First-principles data

When an N dangling bond (backed by three Al) with added H near the interface of Al2O3 on Al0.25Ga0.75N(0001) (1.3 Å into the Al0.25Ga0.75N from interface 2, the N face, (000-1), of Al0.25Ga0.75N against Al2O3) is calculated with r2SCAN (remark: one site in one model; a lower structure may be missing; not checked against measurements), the binding energy (positive if bound) relative to interstitial H 5.0 Å into the Al0.25Ga0.75N (Fermi level at the VBM of Al0.25Ga0.75N) is 2.10 eV, the binding energy (positive if bound) relative to interstitial H 5.0 Å into the Al0.25Ga0.75N (Fermi level at mid-gap of Al0.25Ga0.75N) is 3.24 eV and the binding energy (positive if bound) relative to interstitial H 5.0 Å into the Al0.25Ga0.75N (Fermi level at the CBM of Al0.25Ga0.75N) is 2.05 eV.